First-principles data

C2H6Hg (P21/c), at 1 GPa / r²SCAN+rVV10 (remark: doubtful) / hole mass (harmonic mean over directions) 2.582 m_e
BAl2N2As (P3m1) / GGA-PBEsol / hole mass (harmonic mean over directions) 0.325 m_e / median energy of the optical transitions 6.401 eV